gaseous NiCl2(PH3), name: dichloro(phosphine)nickel by PBE0-D3(BJ)//ωB97X-D3(BJ) (remark: not checked against measurements) -> vertical ionization energy 9.56 eV, adiabatic ionisation energy 9.09 eV, vertical EA 2.18 eV, adiabatic electron affinity EA_ad 2.44 eV, anion VDE 2.73 eV
free pair of neutral sodium and rhodium atoms, lowest electronic state found, relative to the separate atoms by scalar-relativistic MP2 (remark: not checked against measurements) -> E_int at R = 2.2 Å -0.521 eV, E_int at R = 2.4 Å -0.963 eV
Mo(110)-(2×1) with 0.5 ML of O in threefold hollow sites, C atom (bonded to 3 H and Al; one of 2 alike) of intact adsorbed AlMe2Cl, coverage 0.89 per nm² by RPBE ΔSCF on r2SCAN+rVV10 geometries (remark: its lab check passed, but had no case like this; at best metastable, as a reacted form is lower) -> EB(C 1s) (EF = 0, calibrated to one experimental line) 283.44 eV
S_Si at the (131) twin boundary in C54 TiSi2, substituting for Si 1.5 Å from the boundary plane, one solute atom per 0.73 nm², with a the shortest axis and c the longest by DFT-r2SCAN (remark: not checked against measurements) -> energy change on moving the solute from a substitutional site in bulk TiSi2 to the segregation site -0.24 eV
amorphous HfO2 with 6.7 OH/nm², reaction O-H* + Hf(MeCp)2Me(OMe) → O-Hf(MeCp)2Me* + MeOH (Hf(MeCp)2Me(OMe) = methoxo(methyl)bis(methylcyclopentadienyl)hafnium) at a full inhibitor layer of butanethiol (bound by BuSH + OH* → C4H9S* + H2O; 3.3 per nm²), less one molecule per cell,, 1.19 nm² cell, gas at 10 Pa by transition-state theory on rev-vdW-DF2//r2SCAN+rVV10 (remark: not checked against measurements; one patch of a glass that a learned potential made; with estimated vibrations) -> Arrhenius activation energy referenced to the adsorbed state at 250 °C 0.44 eV, lg(k/s⁻¹) for the reaction starting from the adsorbed state, 250 °C 6.1, log10 of the backward rate constant (s⁻¹) at 250 °C 10.2, EA (Arrhenius) for volatile product desorption at 250 °C 0.48 eV, decadic logarithm of the rate constant for release of the gaseous product from the surface in s⁻¹ at 250 °C 11.0, log10 of the probability of reaction per gas-surface collision at 250 °C -5.8
gas-phase reaction In(iPrCp) → In + iPrCp by ωB97M(2)//PBE0-D3(BJ) (remark: not checked against measurements; spin-orbit coupling is treated only roughly) -> enthalpy of bond dissociation at 298 K 313.0 kJ mol⁻¹
a-In–Ga–Zn–O with cation ratio In:Ga:Zn = 2:1:3, O atom (neighbours Zn at 2.01 Å (which has 4 O), In at 2.10 Å (5 O), In at 2.12 Å (3 O); 2.85 Å from the defect) at an O vacancy (charge +1; the missing O was bonded to 1 In and 2 Zn; nearest metals In at 1.4 Å, Zn at 2.5 Å, Zn at 2.8 Å, In at 3.0 Å and Zn at 3.2 Å) by HSE06 on r2SCAN geometries (remark: not checked against measurements; a learned potential made the glass; this form is never the stable one in HSE06) -> one-third of the trace of the ¹⁷O hyperfine tensor -70.7 MHz, principal ¹⁷O HFCC (smallest in magnitude) -57.1 MHz, principal ¹⁷O hyperfine coupling constant of intermediate magnitude -57.6 MHz, ¹⁷O hyperfine coupling Azz (largest-magnitude principal value) -97.3 MHz
clean W(110), reaction C11H19O2* + H2O → Hthd + OH* at a full inhibitor layer of 2,2,6,6-tetramethyl-3,5-heptanedione (enol) (bound by Hthd → C11H19O2* + ½ H2; 1.3 per nm²), 1.48 nm² cell by rev-vdW-DF2//r2SCAN+rVV10 (remark: r2SCAN+rVV10 missed its lab check on layers' densities and losses; a higher saddle may lie on the way) -> transition-state energy relative to the adsorbed state 0.58 eV, TS energy relative to separated reactants 0.02 eV
dissociative attachment process e + AlH(OH)2 → H + Al(OH)2⁻ in the gas phase by ωB97M-V//ωB97X-D3(BJ) (remark: not checked against measurements) -> thermochemical threshold Eth(0 K) 2.23 eV
transition state of the gas-phase protolysis NiCp2 + N2H4 → Ni(NH2NH)Cp + CpH, singlet path by ωB97X-D3(BJ) -> absolute frequency of the imaginary mode 1038 cm^-1, Hirshfeld partial charge summed over the first reactant's atoms 0.00 e
amorphous SiO2 with an OH coverage of 4.1 nm⁻², etch step (*O)3SiF + H(g) → (*O)2SiF• + *OH (H• breaking the Si-O back bond, from the O side), at a site where one Si atom starts bonded to F at 1.58, O at 1.60, O at 1.61, O at 1.63 Å, 1.45 nm² cell by transition-state theory on HSE06-D3(BJ)//r2SCAN+rVV10 (remark: this method missed its lab check on barriers; one patch of a glass that a learned potential made; one site of one small amorphous model; semilocal DFT tends to lower or remove radicals' barriers; the reference surface relaxed to a lower form; the surface is metastable, as it has a lower form) -> log10(rate/s⁻¹) per free site, from the gas at 1 Torr and 25 °C -21.0, log10(rate/s⁻¹) per free site, from the gas at 1 Torr and 250 °C -9.7, log10(rate/s⁻¹) per free site, from the gas at 1 Torr and 600 °C -3.6
gas-phase reaction SeMe(iPr) → SeMe + iPr by r2SCAN-D4//PBE0-D3(BJ) -> enthalpy of bond dissociation at 298 K 226.6 kJ mol⁻¹